Calculated properties

According to r2SCAN, ScNiRuSi2 (space group I-4m2, tetragonal) has a mean Bader charge (Sc) of 1.64 e, a mean Bader charge (Ni) of -0.46 e, a mean Bader charge (Ru) of -1.42 e and a mean Bader charge (Si) of 0.12 e.
According to r²SCAN+rVV10, AgH3F6 (space group P-1, triclinic) has a mean Bader charge (Ag) of 1.60 e, a mean Bader charge (H) of 0.76 e and a mean Bader charge (F) of -0.65 e.
According to r²SCAN+rVV10, Cs4Pa3US12 (space group Im-3m, cubic) has a mean Bader charge (Cs) of 0.82 e, a mean Bader charge (Pa) of 2.35 e, a mean Bader charge (U) of 2.19 e and a mean Bader charge (S) of -1.04 e.
According to r2SCAN, Mg2ScNbO6 (space group R3) has a mean Bader charge (Mg) of 1.76 e, a mean Bader charge (Sc) of 2.11 e, a mean Bader charge (Nb) of 2.87 e and a mean Bader charge (O) of -1.42 e.